DFT results

Ti₃Se₄ (P6₃/m), neutral titanium-site vacancy, supercell size: 28 atoms, chemical potential limit: Se-rich by PBEsol => defect formation enthalpy ΔHf -0.16 eV